Calculated properties

When NiW2 in I4/mcm is calculated with PBEsol, the DOS within ~0.2 eV of EF is 1.002 states/eV per atom. We ran PBEsol on Co2MoTi3Si3 in Amm2 (-2% equibiaxial strain in (001)) and found that its DOS within ~0.2 eV of EF is 0.539 states/eV per atom, its ΔE vs. the undeformed cell is 12.32 meV/atom and its avg. in-plane stress (+ = tension) is -7.718 GPa. We ran r²SCAN on MnBGe in P21/m and found that its DOS within ~0.2 eV of EF is 0.215 states/eV per atom. We ran LDA on C6H3F3 in C2/c (external pressure of 2 GPa) and found that its theoretical electronic band gap is 4.33 eV. When AlPt5 in P4/mmm is calculated with EAM (force field), the atomic volume is 15.1 Å³/atom. We ran PET-OMat-S (machine-learned potential) on CdSn3S4 in P-43m and found that its lowest q = 0 optical phonon frequency ν_opt (minus sign if imaginary) is -99.15 cm^-1. We ran HSE06 on CrMoV2N4 in P-6m2 and found that its formation energy from the elements is -0.64 eV per atom. We ran BLYP+D3 on CaSr2NP in Imma and found that its harmonic average of the effective mass of holes over crystal directions is 0.349 m_e. When delafossite AlAgO2 in R-3m (-2.4% [1-100] uniaxial strain, lateral dimensions fixed) is calculated with r²SCAN, the ΔE vs. the undeformed cell is 7.006 meV/atom and the uniaxial normal stress (compression negative) is -8.360 GPa. We ran DD-r²SCANH on C5H9NO3S in P1 (external pressure of 1.5 GPa) and found that its theoretical minimum direct band gap is 7.551 eV. When Bi3PtNi in P21/m (external pressure of 6 GPa) is calculated with PBEsol, the DOS within ~0.2 eV of EF is 0.447 states/eV per atom. When Sn2AuAgPd4 in P4/nmm is calculated with r²SCAN, the formation energy from the elements is -0.37 eV per atom.